{"formula": "reaction of adsorbed cyclo[CH(O)CHCHCHCHCH] with adsorbed O to adsorbed cyclo[CCH(O)CHCHCHCH] and OH on Ru(10-11)", "xc": "rev-vdW-DF2", "remark": "not checked against measurements", "Δ_rE for separately adsorbed species [eV]": 0.66}
{"formula": "CH₂NH* fragmentation step giving CH₂* + NH* on an Mo(110) slab", "xc": "rev-vdW-DF2", "remark": "not checked against measurements", "Δ_rE for separately adsorbed species [eV]": -0.95}
{"formula": "reaction Al(CH3)(Cp)* → Al(CH3)* + (Cp)* on Al-terminated RuAl(100)", "xc": "r2SCAN+rVV10//rev-vdW-DF2", "remark": "this method puts whole depositions too far uphill", "Δ_rE for separately adsorbed species [eV]": 0.59}
{"formula": "CHCCHCHCHC* fragmentation step giving CCHCHCHC* + CH* on an Ir(111) slab", "xc": "rev-vdW-DF2", "remark": "not checked against measurements", "Δ_rE for separately adsorbed species [eV]": -0.52}
{"formula": "the reaction NO* → N* + O* on Si-terminated IrSi(011) (axes b < a < c)", "xc": "rev-vdW-DF2", "remark": "not checked against measurements", "Δ_rE for separately adsorbed species [eV]": -0.89}
{"formula": "amorphous SiO₂ with a surface OH concentration of 4.1 per nm²", "case": "reaction O-H* + O-Hf(NEt2)3* → (O)2Hf(NEt2)2* + HNEt2 (later ligand exchange; following O-H* + Hf(NEt2)4 → O-Hf(NEt2)3* + HNEt2; the grafted Hf is bonded to one O of the surface), 1.45 nm² surface cell", "xc": "r2SCAN+rVV10", "remark": "not checked against measurements; may be largely strain; one patch of a glass that a learned potential made", "energy of reaction to the separated products [eV]": -0.07, "reaction energy to the adsorbed products, before desorption [eV]": -0.66, "energy required to desorb the gaseous product [eV]": 0.59}
{"formula": "the reaction PO* → O* + P* on Co(0001)", "xc": "optB88-vdW//rev-vdW-DF2", "remark": "not checked against measurements", "Δ_rE for separately adsorbed species [eV]": -0.36}
{"formula": "non-crystalline Si₃N₄ with areal densities of 4.3 fluorine atoms/nm² and 4.3 NH groups/nm²", "case": "etch step (*N)2SiF2 + HF(g) + NH3(g) → (*N)SiF3 + *NH + NH3(g) (HF breaking the Si-N back bond, with NH3 as the proton's relay; once the site has reacted with 1 HF), at the Si atom initially bonded to two F (1.58, 1.58 Å) and two N (1.72, 1.74 Å), 1.72 Å bond cleaved, 1.16 nm² surface cell", "xc": "rev-vdW-DF2//r2SCAN+rVV10", "remark": "not checked against measurements; one patch of a glass that a learned potential made; one site of one small amorphous model; the surface is metastable, as it has a lower form", "energy of reaction for the most favourable site examined, with reactants and products at infinite separation [eV]": -1.36}